* P₃Sc₅ (space group P6₃/mcm), wavelength: 520, thickness: 10: r2SCAN+rVV10, from the optical spectrum Drude plasma frequency 2.50 eV